At the DFT (PBEsol) level, LaAuCdSb2 (P3m1) (on the lattice of LaAuZnSb2) (remark: without LO-TO splitting) shows a maximum zone-center phonon frequency (no LO-TO splitting) of 173 1/cm.

According to DFT (PBEsol), In4Ga3N3As4 (R3m) (remark: without LO-TO splitting) has a maximum zone-center phonon frequency (no LO-TO splitting) of 590 1/cm.

At the DFT (PBEsol) level, Rb2KTcO4 (I-4) (remark: without LO-TO splitting) shows a maximum zone-center phonon frequency (no LO-TO splitting) of 795 1/cm.

According to SevenNet-l3i5 (machine-learned potential), SrOs2O6 (P-31m) (+0.5% (0001) biaxial strain) (remark: without LO-TO splitting) has a maximum zone-center phonon frequency (no LO-TO splitting) of 639 1/cm.

At the DFT (PBEsol) level, AuCuIn2S4 (I-4) (remark: without LO-TO splitting) shows a maximum zone-center phonon frequency (no LO-TO splitting) of 316 1/cm.

According to hybrid DFT (HSE06), HfPtGe2 (P4/nmm) (on the lattice of HfCoGe2) (remark: without LO-TO splitting) has a maximum zone-center phonon frequency (no LO-TO splitting) of 251 1/cm.

At the r2SCAN+D3(BJ) level, C3S2 (Cmce) (P = 1 GPa) (remark: without LO-TO splitting) shows a maximum zone-center phonon frequency (no LO-TO splitting) of 2198 1/cm.

At the HSEsol level, infinite-layer LaNiO2 (-1.6% (001) biaxial strain) (remark: doubtful; without LO-TO splitting) shows a maximum zone-center phonon frequency (no LO-TO splitting) of 625 1/cm.

At the MACE-MPA-0 (machine-learned potential) level, NaCdBi (F-43m) (remark: without LO-TO splitting) shows a maximum zone-center phonon frequency (no LO-TO splitting) of 145 1/cm.

At the hybrid DFT (HSE06) level, ZnTeO4 (P2/c) (+2.4% (010) biaxial strain) (remark: without LO-TO splitting) shows a maximum zone-center phonon frequency (no LO-TO splitting) of 786 1/cm.

At the DFT (PBEsol) level, SrCa2AuN (P4/mmm) (remark: without LO-TO splitting) shows a maximum zone-center phonon frequency (no LO-TO splitting) of 318 1/cm.

At the DFT (PBEsol) level, D022 MoNi3 (I4/mmm) (remark: without LO-TO splitting) shows a maximum zone-center phonon frequency (no LO-TO splitting) of 264 1/cm.

At the PET-MAD-S 1.6 (machine-learned potential) level, Zr2CoSi2 (C2/m) (-0.8% [010] uniaxial strain) (remark: without LO-TO splitting) shows a maximum zone-center phonon frequency (no LO-TO splitting) of 415 1/cm.

According to DFT (PBEsol), Li2TlGaS4 (I-4) (remark: without LO-TO splitting) has a maximum zone-center phonon frequency (no LO-TO splitting) of 399 1/cm.

According to DFT (r2SCAN), EuCuGe3 (I4mm) (remark: without LO-TO splitting) has a maximum zone-center phonon frequency (no LO-TO splitting) of 228 1/cm.

At the PET-MAD-S 1.6 (machine-learned potential) level, V5Au (Cmmm) (remark: without LO-TO splitting) shows a maximum zone-center phonon frequency (no LO-TO splitting) of 289 1/cm.

According to PET-OMat-S (machine-learned potential), CaPd2SiAs (I4mm) (remark: without LO-TO splitting) has a maximum zone-center phonon frequency (no LO-TO splitting) of 347 1/cm.

At the PET-OMat-S (machine-learned potential) level, Ag2NiCu (P4/mmm) (remark: without LO-TO splitting) shows a maximum zone-center phonon frequency (no LO-TO splitting) of 218 1/cm.

At the DFT (PBEsol) level, ScNb2Mn3 (P4/mmm) (remark: without LO-TO splitting) shows a maximum zone-center phonon frequency (no LO-TO splitting) of 269 1/cm.

According to PET-MAD-S 1.6 (machine-learned potential), Li2HgSiSe2Te2 (Fmm2) (remark: without LO-TO splitting) has a maximum zone-center phonon frequency (no LO-TO splitting) of 399 1/cm.

According to DFT (r2SCAN), Cs3RbTe2 (P-4m2) (+1.5% (001) biaxial strain) (remark: without LO-TO splitting) has a maximum zone-center phonon frequency (no LO-TO splitting) of 77 1/cm.

At the DFT (PBEsol) level, ZrTiW4Mo6 (C2/m) (with the lattice vectors of ZrTiV4Mo6) (remark: without LO-TO splitting) shows a maximum zone-center phonon frequency (no LO-TO splitting) of 322 1/cm.

According to r2SCAN+rVV10, GeSb2S4 (R-3m) (-2% (0001) biaxial strain) (remark: without LO-TO splitting) has a maximum zone-center phonon frequency (no LO-TO splitting) of 308 1/cm.

According to DFT (PBEsol), YAlCO (P63mc) (remark: without LO-TO splitting) has a maximum zone-center phonon frequency (no LO-TO splitting) of 773 1/cm.